Simulation summary

crystal; space group; functional; result
Fe₅Ir; Cmmm, orthorhombic; r²SCAN; "real part of the relative permittivity at 633 nm -1.9; imaginary part of the dielectric constant at a wavelength of 633 nm 22"
ZnCoGeO4; Cmcm; r2SCAN+U; average spin moment per Co atom including induced moments 3 Bohr magnetons